First-principles data

r2SCAN+rVV10 run on RbTl3U2Se6 (C2/m) finished: mean atoms-in-molecules (AIM) basin volume for Rb = 27.1 Å³, mean atoms-in-molecules (AIM) basin volume for Tl = 32.9 Å³, mean atoms-in-molecules (AIM) basin volume for U = 21.5 Å³, mean atoms-in-molecules (AIM) basin volume for Se = 34.6 Å³
r²SCAN run on CaPd₄ (No. 87) finished: mean atoms-in-molecules (AIM) basin volume for Ca = 11.3 Å³, mean atoms-in-molecules (AIM) basin volume for Pd = 18.0 Å³
r2SCAN+U+rVV10 run on Rb2CrBr6 (Fm-3m) finished: mean atoms-in-molecules (AIM) basin volume for Rb = 27.2 Å³, mean atoms-in-molecules (AIM) basin volume for Cr = 9.9 Å³, mean atoms-in-molecules (AIM) basin volume for Br = 34.7 Å³
r²SCAN run on tetragonal strontium carbide finished: mean atoms-in-molecules (AIM) basin volume for Sr = 18.6 Å³, mean atoms-in-molecules (AIM) basin volume for C = 19.3 Å³
r²SCAN run on VRh (No. 65) finished: mean atoms-in-molecules (AIM) basin volume for V = 9.6 Å³, mean atoms-in-molecules (AIM) basin volume for Rh = 17.3 Å³
r²SCAN run on Ba₂ZnSi (No. 11) finished: mean atoms-in-molecules (AIM) basin volume for Ba = 33.3 Å³, mean atoms-in-molecules (AIM) basin volume for Zn = 31.2 Å³, mean atoms-in-molecules (AIM) basin volume for Si = 39.1 Å³
r2SCAN+rVV10 run on Li2ZnSe2 (P3m1) finished: mean atoms-in-molecules (AIM) basin volume for Li = 3.7 Å³, mean atoms-in-molecules (AIM) basin volume for Zn = 14.8 Å³, mean atoms-in-molecules (AIM) basin volume for Se = 35.8 Å³
r2SCAN+U+rVV10 run on Tl₃Co₂Br₈ (No. 2) finished: mean atoms-in-molecules (AIM) basin volume for Tl = 31.4 Å³, mean atoms-in-molecules (AIM) basin volume for Co = 13.6 Å³, mean atoms-in-molecules (AIM) basin volume for Br = 37.0 Å³